{"formula": "intermetallic Sc2LiGa2", "sg": "P4/mbm", "xc": "hybrid DFT (HSE06)", "calculated energy band gap [eV]": 0.00}
{"formula": "SnAu2SbBi2", "sg": "Cm", "case": "under 4 GPa pressure", "xc": "hybrid DFT (HSE06)", "remark": "doubtful: it relaxed to a cell whose proportions differ from the given one's by over 8%", "calculated energy band gap [eV]": 0.00}
{"formula": "MnZn3Te4 (manganese zinc telluride)", "sg": "R3m", "case": "120° magnetic spiral", "xc": "hybrid DFT (HSE06)", "calculated energy band gap [eV]": 2.40}
{"formula": "intermetallic MnAl2Ga", "sg": "P63/mmc", "case": "uudd state", "xc": "DFT (LDA)", "calculated energy band gap [eV]": 0.00}
{"formula": "Bi2GeO5", "sg": "Cmc21", "case": "+2% biaxial strain parallel to (100)", "xc": "vdW-DF2", "calculated energy band gap [eV]": 2.31, "experiment": "Bi2GeO5 (orthorhombic, Cmc21): optical gap = 3.35 eV (powder, nanostructure, from absorption edge near 370 nm, nanosheet microflowers, UV-vis diffuse reflectance)"}
{"formula": "Mn2FeCoO4 (manganese iron cobalt oxide)", "sg": "I-4", "xc": "hybrid DFT (HSE06)", "remark": "not the ground state; doubtful", "calculated energy band gap [eV]": 0.46}
{"formula": "Sn6H18F2N2Pd", "sg": "C2/m", "case": "at 1.5 GPa", "xc": "GW (G₀W₀@PBE)", "calculated energy band gap [eV]": 3.51}
{"formula": "Mo4Ge3Sn", "sg": "Amm2", "case": "at 1 GPa", "xc": "hybrid DFT (HSE06)", "calculated energy band gap [eV]": 0.00}
{"formula": "AlInLi2SSe3", "sg": "P1", "xc": "hybrid DFT (HSE06)", "calculated energy band gap [eV]": 3.40}
{"formula": "intermetallic Pt2Pd3Cu", "sg": "P4/mmm", "case": "under uniaxial strain of +1.6% in the [100] direction", "xc": "DFT (r2SCAN)", "calculated energy band gap [eV]": 0.00}
{"formula": "BaB2F8", "sg": "P-3m1", "case": "using the SrB2F8 cell parameters", "xc": "DD-r²SCANH", "calculated energy band gap [eV]": 14.40}
{"formula": "Mo4N3 (molybdenum nitride)", "sg": "I4/mmm", "xc": "SCAN", "calculated energy band gap [eV]": 0.00}
{"formula": "Cr4ZrSe8 (chromium zirconium selenide)", "sg": "P-3m1", "case": "antiferromagnetic order between adjacent (10-10) planes", "xc": "hybrid DFT (HSE06)", "calculated energy band gap [eV]": 0.00}
{"formula": "tetragonal zinc orthotitanate", "xc": "hybrid DFT (HSE06)", "calculated energy band gap [eV]": 4.21, "experiment": "Zn2TiO4 (cubic inverse spinel, Fd-3m): optical gap = 3.56 eV (direct Tauc plot, phase assigned within multiphase powder, diffuse reflectance Tauc plot)"}
{"formula": "C18H10Te4", "sg": "P-1", "case": "under 3 GPa pressure", "xc": "vdW-DF3-opt2", "calculated energy band gap [eV]": 0.00}
{"formula": "intermetallic GdIn4", "sg": "P21/m", "xc": "HSEsol", "calculated energy band gap [eV]": 0.00}